First-principles data

[the study of doping limits (r2SCAN, against HSE06's band edges)] Be2 Te3 Zn1 in Cc, monoclinic: n-type doping limit below the conduction-band bottom = 0.87 eV, p-type doping limit above the valence-band top = -0.80 eV, lower doping limit = -0.80 eV